DFT results

Crystal  Symmetry  Theory  Result
Au3Cu8  C2/m  r²SCAN  mean distance from Cu to its 12 nearest neighbours 2.651 Å
Cu4Co2Ni5  Cm  PBEsol  mean distance from Cu to its 12 nearest neighbours 2.485 Å; mean distance from Co to its 12 nearest neighbours 2.471 Å
Pd3Cu5Co  Imm2  PBEsol  mean distance from Cu to its 12 nearest neighbours 2.603 Å
Cu3Co2Pt4  C2/m  r²SCAN  mean distance from Cu to its 12 nearest neighbours 2.661 Å
TiTaPt2AlCu3  Pmm2  r²SCAN  mean distance from Cu to its 12 nearest neighbours 2.723 Å
Co4Cu5AgAl4  P-1  r²SCAN  mean distance from Cu to its 12 nearest neighbours 2.606 Å
IrNiCuAg4  Cm  r²SCAN  mean distance from Cu to its 12 nearest neighbours 2.704 Å; mean distance from Ag to its 12 nearest neighbours 2.790 Å
Sn3AuCuAg2Pd5  Cm  r²SCAN  mean distance from Cu to its 12 nearest neighbours 2.869 Å; mean distance from Au to its 12 nearest neighbours 2.934 Å
MnCuPt8Pd6  Cmmm  PBEsol  mean distance from Cu to its 12 nearest neighbours 2.713 Å
Ni4CuRh3  Cmmm  PBEsol  mean distance from Cu to its 12 nearest neighbours 2.546 Å
Zn6Cu2Mg  C2/m  PBEsol  mean distance from Cu to its 12 nearest neighbours 2.697 Å
AgCuPd6Fe2  Cm  PBEsol  mean distance from Cu to its 12 nearest neighbours 2.682 Å; mean distance from Ag to its 12 nearest neighbours 2.746 Å
PdCu2Pt3Rh3Ti3  P-1  r²SCAN  mean distance from Cu to its 12 nearest neighbours 2.707 Å
AlCuZn2Ca2  Cmcm  r²SCAN  mean distance from Cu to its 12 nearest neighbours 2.968 Å
Cu2Pt3Fe4  C2/m  PBEsol  mean distance from Cu to its 12 nearest neighbours 2.623 Å